DFT results

formula & symmetry & theory & wavelength (dip in reflectance) [nm] & reflectance (dip in reflectance) [%] \\
\hline
tetragonal Ca$_2$MgAgN & P4/mmm & DFT (r2SCAN) & 650 & 15 \\
monoclinic Nb$_2$SnC & C2/m & DFT (r2SCAN) & 480 & 45 \\
tetragonal Y$_2$ScInC & P4/mmm & DFT (r2SCAN) & 500 & 46 \\
hexagonal CaHgSn & P6$_3$/mmc & DFT (r2SCAN) & 420 & 46 \\
hexagonal Rh$_3$Al & P6$_3$/mmc & DFT (r2SCAN) & 440 & 58 \\
hexagonal Y$_6$IrSi$_2$ & P$\bar{6}$2m & DFT (r2SCAN) & 570 & 38 \\
orthorhombic Y$_3$Mg$_2$AgAu$_3$ & Amm2 & DFT (r2SCAN) & 720 & 57 \\
orthorhombic PdCu$_5$Si$_2$ & Immm & DFT (r2SCAN) & 510 & 47 \\
monoclinic Mg$_2$Ag$_3$Zn$_2$ & C2/m & DFT (r2SCAN) & 640 & 65 \\
tetragonal La$_2$Ni$_3$PtSn$_4$ & P$\bar{4}$m2 & DFT (r2SCAN) & 400 & 37 \\
Cr2P & P-62m & DFT (r2SCAN) & 650 & 43 \\
YHf4S8 & R-3m & DFT (r2SCAN) & 690 & 10 \\